Calculated properties

DFT (LDA) gives HfScN2 (P4/nmm) (2 + 2 superlattice) a density of 9.496 g/cm³, a nearest-neighbor distance averaged over all atoms of 2.184 Å, a unit-cell parameter a of 3.144 Å, a c-axis lattice parameter of 8.900 Å, a mean Sc–neighbor distance (6 nearest neighbors) of 2.227 Å and a mean Hf–neighbor distance (6 nearest neighbors) of 2.221 Å. PBE+D3(BJ) gives PtPdTe2Se2 (P2) (2 + 2 superlattice) a density of 9.015 g/cm³, a nearest-neighbor distance averaged over all atoms of 2.589 Å, a unit-cell parameter a of 4.964 Å, a cell length b of 7.804 Å, a c-axis lattice parameter of 6.797 Å and a lattice angle β of the conventional cell of 91.01 °. DFT-r2SCAN gives CdHg2Zn3Se3S3 (Cm) (1 + 1 superlattice) a density of 5.975 g/cm³, a nearest-neighbor distance averaged over all atoms of 2.454 Å, a unit-cell parameter a of 7.014 Å, a cell length b of 12.14 Å, a c-axis lattice parameter of 7.196 Å and a lattice angle β of the conventional cell of 109.0 °. DFT-PBEsol predicts that Zr2CN (P-6m2) (4 + 4 superlattice) has a density of 7.040 g/cm³, a nearest-neighbor distance averaged over all atoms of 2.281 Å, a unit-cell parameter a of 3.223 Å, a c-axis lattice parameter of 21.87 Å, a mean N–neighbor distance (6 nearest neighbors) of 2.313 Å and a mean C–neighbor distance (6 nearest neighbors) of 2.305 Å. DFT-PBEsol predicts that AgAu (P3m1) (2 + 2 superlattice) has a density of 15.06 g/cm³, a nearest-neighbor distance averaged over all atoms of 2.858 Å, a unit-cell parameter a of 2.863 Å, a c-axis lattice parameter of 9.466 Å, a mean Ag–neighbor distance (12 nearest neighbors) of 2.865 Å and a mean Au–neighbor distance (12 nearest neighbors) of 2.885 Å. DFT-PBE gives BaSrHfZrO6 (P4mm) (1 + 1 superlattice) a density of 6.679 g/cm³, a nearest-neighbor distance averaged over all atoms of 2.253 Å, a unit-cell parameter a of 4.187 Å, a c-axis lattice parameter of 8.376 Å, a mean Zr–neighbor distance (6 nearest neighbors) of 2.099 Å and a mean Hf–neighbor distance (6 nearest neighbors) of 2.089 Å. DFT-PBE predicts that FeRuCo2Ni2 (Pm) (1 + 1 superlattice) has a density of 9.372 g/cm³, a nearest-neighbor distance averaged over all atoms of 2.507 Å, a unit-cell parameter a of 4.405 Å, a cell length b of 2.538 Å, a c-axis lattice parameter of 6.216 Å and a lattice angle β of the conventional cell of 90.02 °. DFT (LDA) gives YBiO2Cl2 (P21/m) (4 + 4 superlattice) a density of 6.555 g/cm³, a nearest-neighbor distance averaged over all atoms of 2.470 Å, a unit-cell parameter a of 6.976 Å, a cell length b of 3.799 Å, a c-axis lattice parameter of 15.33 Å and a lattice angle β of the conventional cell of 90.24 °. DFT-PBEsol predicts that Zr2Ta2C2PN (P4/mmm) (3 + 3 superlattice) has a density of 9.914 g/cm³, a nearest-neighbor distance averaged over all atoms of 2.252 Å, a unit-cell parameter a of 3.311 Å, a c-axis lattice parameter of 28.11 Å, a mean N–neighbor distance (6 nearest neighbors) of 2.290 Å and a mean P–neighbor distance (6 nearest neighbors) of 2.405 Å. DFT-r2SCAN predicts that TaVNbCN2 (Amm2) (1 + 1 superlattice) has a density of 9.288 g/cm³, a nearest-neighbor distance averaged over all atoms of 2.069 Å, a unit-cell parameter a of 5.649 Å, a cell length b of 9.026 Å, a c-axis lattice parameter of 5.117 Å and a mean Ta–neighbor distance (6 nearest neighbors) of 2.165 Å. DFT-r2SCAN gives LaBiTe2F2 (P3m1) (2 + 2 superlattice) a density of 6.435 g/cm³, a nearest-neighbor distance averaged over all atoms of 2.732 Å, a unit-cell parameter a of 4.297 Å, a c-axis lattice parameter of 20.69 Å, a mean Bi–neighbor distance (3 nearest neighbors) of 2.544 Å and a mean La–neighbor distance (3 nearest neighbors) of 2.548 Å. DFT-PBEsol gives CdHgSe2 (P3m1) (3 + 3 superlattice) a density of 6.845 g/cm³, a nearest-neighbor distance averaged over all atoms of 2.645 Å, a unit-cell parameter a of 4.322 Å, a c-axis lattice parameter of 21.19 Å, a mean Cd–neighbor distance (4 nearest neighbors) of 2.637 Å and a mean Hg–neighbor distance (4 nearest neighbors) of 2.657 Å. DFT-PBEsol predicts that Li2HfV (Pmmm) has a density of 6.105 g/cm³, a nearest-neighbor distance averaged over all atoms of 2.600 Å, a unit-cell parameter a of 2.998 Å, a cell length b of 4.249 Å, a c-axis lattice parameter of 5.196 Å and a mean V–neighbor distance (12 nearest neighbors) of 2.925 Å. DFT-PBE gives Ta4AsP3 (Cm) a density of 11.35 g/cm³, a nearest-neighbor distance averaged over all atoms of 2.546 Å, a unit-cell parameter a of 11.98 Å, a cell length b of 3.355 Å, a c-axis lattice parameter of 6.768 Å and a lattice angle β of the conventional cell of 106.4 °. DFT-r2SCAN predicts that Mg2CdZnSe2S2 (Cm) (4 + 4 superlattice) has a density of 4.803 g/cm³, a nearest-neighbor distance averaged over all atoms of 2.601 Å, a unit-cell parameter a of 12.57 Å, a cell length b of 3.802 Å, a c-axis lattice parameter of 13.19 Å and a lattice angle β of the conventional cell of 100.4 °. DFT-PBE gives InGaPAs (Pm) (2 + 2 superlattice) a density of 4.822 g/cm³, a nearest-neighbor distance averaged over all atoms of 2.492 Å, a unit-cell parameter a of 8.260 Å, a cell length b of 4.125 Å, a c-axis lattice parameter of 11.74 Å and a lattice angle β of the conventional cell of 90.00 °. DFT-PBE gives Co2Ni2SiGe3 (Pm) (1 + 1 superlattice) a density of 7.623 g/cm³, a nearest-neighbor distance averaged over all atoms of 2.325 Å, a unit-cell parameter a of 5.328 Å, a cell length b of 3.315 Å, a c-axis lattice parameter of 5.935 Å and a lattice angle β of the conventional cell of 90.11 °. DFT-PBEsol gives Cd3STe2 (Imm2) a density of 5.619 g/cm³, a nearest-neighbor distance averaged over all atoms of 2.625 Å, a unit-cell parameter a of 4.438 Å, a cell length b of 13.33 Å, a c-axis lattice parameter of 6.239 Å and a mean Te–neighbor distance (4 nearest neighbors) of 2.801 Å. DFT-PBEsol predicts that ZrTi (P-3m1) (2 + 2 superlattice) has a density of 5.920 g/cm³, a nearest-neighbor distance averaged over all atoms of 2.905 Å, a unit-cell parameter a of 3.035 Å, a c-axis lattice parameter of 9.783 Å, a mean Zr–neighbor distance (12 nearest neighbors) of 3.075 Å and a mean Ti–neighbor distance (12 nearest neighbors) of 2.970 Å. DFT-PBE gives AlGaP2 (P3m1) (3 + 3 superlattice) a density of 3.157 g/cm³, a nearest-neighbor distance averaged over all atoms of 2.381 Å, a unit-cell parameter a of 3.883 Å, a c-axis lattice parameter of 19.17 Å, a mean Al–neighbor distance (4 nearest neighbors) of 2.383 Å and a mean Ga–neighbor distance (4 nearest neighbors) of 2.385 Å. DFT-r2SCAN predicts that Ga3AlSb2As2 (Pmm2) (2 + 2 superlattice) has a density of 5.063 g/cm³, a nearest-neighbor distance averaged over all atoms of 2.543 Å, a unit-cell parameter a of 4.187 Å, a cell length b of 8.373 Å, a c-axis lattice parameter of 11.78 Å and a mean Sb–neighbor distance (4 nearest neighbors) of 2.624 Å. DFT-PBEsol gives HfZrCr2C2N2 (P3m1) (1 + 1 superlattice) (remark: not the ground state) a density of 8.328 g/cm³, a nearest-neighbor distance averaged over all atoms of 2.137 Å, a unit-cell parameter a of 3.023 Å, a c-axis lattice parameter of 10.72 Å, a mean Zr–neighbor distance (6 nearest neighbors) of 2.305 Å and a mean Hf–neighbor distance (6 nearest neighbors) of 2.262 Å. DFT-PBEsol gives TaMo (P4/mmm) (3 + 3 superlattice) a density of 14.02 g/cm³, a nearest-neighbor distance averaged over all atoms of 2.757 Å, a unit-cell parameter a of 3.187 Å, a c-axis lattice parameter of 9.686 Å, a mean Mo–neighbor distance (8 nearest neighbors) of 2.741 Å and a mean Ta–neighbor distance (8 nearest neighbors) of 2.805 Å. DFT (LDA) gives InScGaAlO6 (R3) (1 + 1 superlattice) a density of 5.661 g/cm³, a nearest-neighbor distance averaged over all atoms of 1.936 Å, a unit-cell parameter a of 5.086 Å, a c-axis lattice parameter of 13.84 Å, a mean Ga–neighbor distance (6 nearest neighbors) of 1.990 Å and a mean Sc–neighbor distance (6 nearest neighbors) of 2.107 Å. DFT-PBEsol predicts that Rb2Au6P2IBr (P3m1) (2 + 2 superlattice) has a density of 7.582 g/cm³, a nearest-neighbor distance averaged over all atoms of 2.583 Å, a unit-cell parameter a of 5.882 Å, a c-axis lattice parameter of 23.70 Å and a mean Br–neighbor distance (3 nearest neighbors) of 2.686 Å. DFT-PBEsol predicts that cubic SrZrO3 (Pm-3m) has a density of 5.346 g/cm³, a nearest-neighbor distance averaged over all atoms of 2.236 Å, a unit-cell parameter a of 4.130 Å and a mean Zr–neighbor distance (6 nearest neighbors) of 2.065 Å. When it is measured, the density is 5.48 g/cm³ (cubic, theoretical (X-ray) density) and a = 4.154 Å (cubic perovskite). DFT-PBEsol predicts that NbVO4 (Cmmm) (1 + 1 superlattice) has a density of 5.341 g/cm³, a nearest-neighbor distance averaged over all atoms of 1.971 Å, a unit-cell parameter a of 6.568 Å, a cell length b of 6.660 Å, a c-axis lattice parameter of 2.954 Å and a mean V–neighbor distance (6 nearest neighbors) of 1.966 Å. DFT-PBEsol gives Rb2NaAuO (P4/mmm) a density of 4.833 g/cm³, a nearest-neighbor distance averaged over all atoms of 2.726 Å, a unit-cell parameter a of 5.613 Å, a c-axis lattice parameter of 4.437 Å and a mean Na–neighbor distance (2 nearest neighbors) of 2.219 Å. DFT-PBEsol predicts that TaPbS2 (P63/mmc) has a density of 8.847 g/cm³, a nearest-neighbor distance averaged over all atoms of 2.571 Å, a unit-cell parameter a of 3.323 Å, a c-axis lattice parameter of 17.76 Å and a mean Pb–neighbor distance (2 nearest neighbors) of 2.895 Å. When it is measured, a = 3.32 Å (hexagonal). rev-vdW-DF2 gives ZrSnS2Se2 (P3m1) a density of 4.857 g/cm³, a nearest-neighbor distance averaged over all atoms of 2.650 Å, a unit-cell parameter a of 3.753 Å, a c-axis lattice parameter of 12.11 Å and a mean Zr–neighbor distance (6 nearest neighbors) of 2.587 Å. DFT-r2SCAN gives Cs2SnBr3Cl3 (R3m) (1 + 1 superlattice) a density of 3.908 g/cm³, a nearest-neighbor distance averaged over all atoms of 2.809 Å, a unit-cell parameter a of 7.618 Å, a c-axis lattice parameter of 18.53 Å, an average nearest-neighbor distance for chlorine atoms of 2.458 Å and an average nearest-neighbor distance for bromine atoms of 2.625 Å. DFT-PBE predicts that MoWO6 (R-3m) (2 + 2 superlattice) has a density of 5.568 g/cm³, a nearest-neighbor distance averaged over all atoms of 1.912 Å, a unit-cell parameter a of 5.413 Å, a c-axis lattice parameter of 26.50 Å, a mean W–neighbor distance (6 nearest neighbors) of 1.917 Å and a mean Mo–neighbor distance (6 nearest neighbors) of 1.910 Å.